DFT results

Laves phase CsBi2
functional: DFT-r2SCAN
lattice constant a: 9.790 angstrom
measured: a = 9.76 Å (C15 Cu2Mg type)

ZrSnSe4 in P2/m, sheet, 2 layers
functional: PBE+D3(BJ)
workfunction: 5.82 eV

HfW2Ti5C8 in C2/m, neutral vacancy on the Ti sublattice (site 3 of 3), 32-atom host supercell
functional: DFT-r2SCAN
density of states within about 0.4 eV of the Fermi energy: 0.286 states/eV per atom

SrCu2O2 in I4_1/amd, Co substituting for Cu, with 12.5% cobalt
functional: DFT-PBEsol
net μ_spin per cell: 2 Bohr magnetons
largest single-site spin moment (m_max): 1.742 Bohr magnetons

huanzalaite (MgWO4), (0 1 0) face, 17.3 Å thin film
functional: DFT-r2SCAN
electron affinity: 3.36 eV

Ca2Pb3SnSb2 in P-4m2
functional: PET-OMat-S (machine-learned potential)
compression modulus: 38 GPa

MgSc2GeO6 in P21/c, (010) surface, 10.6 Å film
functional: DFT-r2SCAN
mean nearest-neighbour distance: 1.917 angstrom
slab thickness between the outermost nuclei: 9.740 angstrom
shortest interatomic contact: 1.788 angstrom

Fe3P in I-4
functional: DFT-PBE
lattice constant a: 9.044 angstrom
length of lattice vector c: 4.373 angstrom
measured: a = 9.11, c = 4.458 Å (D0_e)